Simulation summary

Task: estimate the r2SCAN+rVV10 result for an isolated slab with 8 metal-atom layers built from bulk ferroelectric Pca21 Hf0.5Zr0.5O2 in the (010) orientation (polar axis c, Hf and Zr in alternate planes, with 2 H2O taken up on each face per 27 Å² cell) (remark: not checked against measurements).
Answer: σ_surf along the 5.06 Å cell vector (tension-positive convention) -0.86 N/m, tension-positive surface stress at right angles to the cell's 5.06 Å side -1.31 N/m and shear surface stress along the 5.06 Å cell edge (absolute value) 0.19 N/m

Task: estimate the r2SCAN on r2SCAN+rVV10 geometries result for a C atom (in C6H16N, which has no bond to the surface; bonded to 3 H and C; one of 3 alike) of reacted NEt3 (turned into C6H16N (with H from the slab, with no bond to the surface)) on TiN(111) with a mixed O/OH termination (O:OH = 2:1) filling all sites of the next N layer (coverage 1.08 per nm²) (remark: an idealized termination; other products may be lower; the hole is probably overscreened in this small cell; a charge-transfer final state, so the main line may lie higher).
Answer: Q_Bader of C (final state, incl. core-hole charge) -1.20 e and Bader electron gain ΔN of the adsorbate in response to core ionization (overestimates the transferred charge) 0.61

Task: estimate the r2SCAN+rVV10 result for AlMe2(OiPr) adsorbed on α-quartz SiO2(0001) with 9.7 geminal silanols per nm² (coverage 0.70 per nm², intact) (remark: this method missed its lab check; counts from the monomer, though the vapour can be largely dimers).
Answer: E_ads (negative for stable adsorption) -1.57 eV

Task: estimate the PBEsol result for AlN (wurtzite), Ca content 8.33% and Hf content 8.33% of cation sites ((0001) film at +1% biaxial strain, one quasi-random Al40Ca4Hf4N48 cell, single domain) (remark: not checked against measurements).
Answer: piezoelectric tensor component e33 2.10 C/m², piezoelectric tensor component e31 -0.64 C/m², piezoelectric tensor component e15 -0.29 C/m² and thin-film piezoelectric stress constant e31,f (clamped) -1.63 C/m²